Calculated properties

DFT (PBEsol) run on Hg3SeTe2 in I-4m2, at 2 GPa (remark: without LO-TO splitting) finished: maximum zone-center phonon frequency (no LO-TO splitting) = 159 1/cm
r2SCAN meta-GGA run on W4ReMo3Sn4 in Amm2 finished: heat of formation = 0.06 eV/atom
DFT (PBEsol) run on MgCdTe2 in Amm2 finished: aggregate shear-wave velocity V_S = 1.375 km/s, Debye temperature from elastic constants = 141.7 K
PET-OMat-S (machine-learned potential) run on Au2CdSiS3Se in Cm (remark: doubtful: it relaxed to a cell whose proportions differ from the given one's by over 8%) finished: bulk modulus B = 14 GPa
DFT (PBEsol) run on Mn4Se3S in P-43m (remark: not the ground state) finished: crystal density = 4.327 g/cm^3, mean nearest-neighbour (NN) spacing = 2.436 Å, lattice constant a = 5.724 Å, average distance from the Mn site to its 4 nearest neighbors = 2.480 Å
HSE06 hybrid DFT run on TiTaCu5Pt in Pmm2 finished: electronic density of states near the Fermi level (within about 0.2 eV) = 0.512 states/eV per atom
DFT-LDA run on ZrIn3 in I4/mmm finished: volume = 20.9 Å^3/atom
r2SCAN meta-GGA run on ThCr2Si2-type BaPd2As2 finished: electronic density of states near the Fermi level (within about 0.2 eV) = 0.436 states/eV per atom